{"formula": "monoclinic AuZnGaAs2", "sg": "No. 10", "xc": "DFT (PBE)", "average distance from the Au site to its 8 nearest neighbors [Å]": 2.765}